First-principles data

## vacancy-ordered double perovskite Rb2SeBr6, uniaxial strain ∥ [111]: +2.4%
DFT (r2SCAN) results
remark: doubtful
hole mass (harmonic mean over directions): 1.152 m_e

## Mg3P2O8 (space group Cmce, no. 64), +2% (001) biaxial strain, out-of-plane dimension fixed
HSE06+BSE results
binding energy of the lowest direct exciton: 0.871 eV
refractive index at 589 nm with excitons: 1.708
expt.: unstrained Mg3P2O8 (farringtonite, P21/c): refractive index 1.559 (at 589 nm, greatest principal value)